1. ScTiNb<sub>2</sub>Si<sub>2</sub> (Ima2): r²SCAN formation energy -0.63 eV per atom
2. BAl<sub>3</sub>N<sub>3</sub>Sb (P3m1): SCAN (remark: doubtful: it includes the strain energy of another functional's geometry) formation energy -0.77 eV per atom